scalar-relativistic PBE0 predicts that an isolated pair of neutral S and Zn atoms (lowest electronic state found, classical scattering by the repulsive part of the potential, by centre-of-mass energy) (remark: not checked against measurements) has a transport cross section at 100 eV of 3.05 Å², a transport cross section at 300 eV of 1.81 Å², a transport cross section at 1000 eV of 0.958 Å² and a transport cross section at 3000 eV of 0.452 Å².
scalar-relativistic ωB97M-V predicts that an isolated pair of neutral S and Kr atoms (lowest electronic state found, classical scattering by the repulsive part of the potential, by centre-of-mass energy) (remark: not checked against measurements) has a transport cross section at 100 eV of 3.97 Å², a transport cross section at 300 eV of 2.32 Å², a transport cross section at 1000 eV of 1.11 Å² and a transport cross section at 3000 eV of 0.524 Å².
scalar-relativistic MP2 predicts that an isolated pair of neutral Zn and Rh atoms (lowest electronic state found, classical scattering by the repulsive part of the potential, by centre-of-mass energy) (remark: not checked against measurements; less sure, as one determinant describes the pair poorly) has a transport cross section at 100 eV of 4.13 Å², a transport cross section at 300 eV of 2.61 Å² and a transport cross section at 1000 eV of 1.43 Å².
scalar-relativistic Hartree-Fock gives a free pair of neutral gallium and iridium atoms (energies in the center-of-mass system, classical scattering by the repulsive branch of the lowest state identified) (remark: not checked against measurements) a transport cross section at 100 eV of 4.63 Å², a transport cross section at 300 eV of 2.96 Å², a transport cross section at 1000 eV of 1.67 Å² and a transport cross section at 3000 eV of 0.944 Å².